* Fm-3m NdSb(100) on I4/mmm Ba2ZrO4(001): r2SCAN+rVV10 (remark: this method failed a lab check: work of separation) interface separation energy 0.61 J m-2
* monoclinic ZrTe3(001)/orthorhombic CaTiO3(010) interface: r2SCAN+rVV10 (remark: this method failed a lab check: work of separation) interface separation energy 0.44 J m-2